First-principles data

HSE06 hybrid DFT predicts that OsSb2 in Pnnm has a calculated direct gap Eg^dir of 1.41 eV. HSE06 hybrid DFT predicts that MnLiRbTe2 in I-4m2 has a calculated band gap of 2.8 eV.